DFT results

HSE06-D3(BJ) on r²SCAN+rVV10 geometries gives bilayer MoSSe along the AbA BcB → AbA CaC sliding path (bottom layer Se-Mo-S, top layer S-Mo-Se, read upward) (at 1 GPa vertical pressure, sites listed from the bottom up, capitals for anions) (remark: not checked against measurements) a shift in the vacuum electrostatic potential step, Δ(V<sub>above</sub> − V<sub>below</sub>) of 152.6 mV and an out-of-plane 2D switchable polarisation (magnitude of ΔP<sub>z</sub>/2) of 0.675 pC/m.

r²SCAN+rVV10//rev-vdW-DF2 gives Al(CH3)3 adsorbed on Mo(321) precovered with 3.6 N(CH3)2 per nm² (1.11 nm² cell) (remark: the same calculation in rev-vdW-DF2 missed its lab check on clean surfaces; the layer rearranges into a higher form than its reference, and a lower one may exist; an adsorbed state may be short-lived; it may split as it lands) an E<sub>ads</sub> (negative if bound) of -1.06 eV and an adsorption energy difference from the bare surface (positive if weaker) of 1.78 eV.